First-principles data

DFT-PBEsol predicts that Cd2Zn3Se5 in No. 119 (+2.4% biaxial strain in the (001) plane) has an electron effective mass of 0.07 m₀.